{"formula": "monoclinic Cu2HgSnTe2S2", "sg": "C2", "case": "electrons", "xc": "HSE06+SOC", "thermoelectric power at 900 K and a carrier density of 1e+18 cm⁻³ [μV K⁻¹]": -280, "thermoelectric power at 900 K and a carrier density of 1e+19 cm⁻³ [μV K⁻¹]": -227, "thermoelectric power at 900 K and a carrier density of 1e+20 cm⁻³ [μV K⁻¹]": -134}